Simulation summary

PuPtH6 [R-3m] | DFT-r2SCAN | worst-axis ρ0λ 53.4 ×10⁻¹⁶ Ω m²
PuNi4 [C2/m, monoclinic] | DFT-r2SCAN | elastic stiffness constant C11 242 GPa | elastic stiffness constant C12 116 GPa | elastic stiffness constant C13 103 GPa | elastic stiffness constant C22 228 GPa | elastic stiffness constant C23 96.1 GPa | elastic stiffness constant C33 275 GPa
CuF (cuprous fluoride) [I41/amd, tetragonal] | DFT-r2SCAN | occupation n_3d per Cu atom 9.6 | band center ε_3d − E_VBM of occupied Cu states -1.73 eV | occupation n_2p per F atom 5.7 | band center ε_2p − E_VBM of occupied F states -5.78 eV
CsRu(NH3)6(ClO4)2Cl2 [R-3, rhombohedral] | r2SCAN+rVV10 | saturation magnetisation μ_0M_s 0.028 T
C12H11ClN4O2 [P-1, triclinic] | r2SCAN+rVV10 shifted to the HSE06 gap | refractive index at 589 nm in a direction 31° from the b axis 1.50 | principal refractive index at 589 nm (axis inclined 56° to c) 1.87 | principal refractive index at 589 nm (axis inclined 39° to c) 2.21
AuAl [P21/m, monoclinic] | DFT-r2SCAN | bare conduction-electron plasma energy Ep 6.43 eV | minimum unscreened ħω_p over polarizations 5.15 eV | plasmonic quality factor −ε1/ε2 at 633 nm 0.03 | solar-weighted absorptance of an optically thick sample 36 % | VLT (10 nm film) 18 % | ⟨ε2^inter⟩ (800–2500 nm) 20
Zr2RhGe2 [C2/m] | DFT-r2SCAN | D(EF) 0.42 per eV per atom
Tl3ScU2Se6 [C2/m] | DFT-HSE06 | calculated smallest direct band-gap energy Eg,dir 1.37 eV
C12H24MnN6O8 [P-1, triclinic] | r2SCAN+rVV10 | volume 8.9 Å3/atom
ScIrCuSn [F-43m, cubic] | DFT-r2SCAN | density of states at the Fermi level with spin-orbit coupling 0.48 per eV per atom
Sc2O2(SeO3) [P21/c, monoclinic] | DFT-r2SCAN | average Bader charge of Sc 2.12 e | average Bader charge of Se 2.13 e | average Bader charge of O -1.27 e
MnInSn2S5 [P21] | r2SCAN+rVV10 | magnitude of e²qQ/h at the In site 82.9 MHz | highest-frequency In NQR line 13.4 MHz
CsAg2Cl3 [Immm] | r2SCAN+rVV10 | electron effective mass mn* (density of states) 0.37 m0 | effective conduction band density of states (300 K) 5.7e+18 per cm³ | ΔE to next CB 2.19 eV | hole effective mass mh* 1.1 m0 | hole density-of-states effective mass 3.4 m0 | valence band effective density of states Nv at 300 K 1.6e+20 per cm³
Ho2Fe2Si2C [C2/m, monoclinic] | DFT-r2SCAN | total moment (4f moments not included) 0.00 μB per formula unit
ZrSnSe3S [Pmn21, orthorhombic] | r2SCAN+rVV10 | mean Bader basin volume V_Bader of Zr 13.2 Å³ | mean Bader basin volume V_Bader of Sn 16.1 Å³ | mean Bader basin volume V_Bader of Se 32.1 Å³ | mean Bader basin volume V_Bader of S 29.1 Å³
La3Ag3Al8 [Immm, orthorhombic] | DFT-r2SCAN | imaginary part of the interband dielectric function at 3 eV 14 | imaginary part of the interband dielectric function at 5 eV 6.7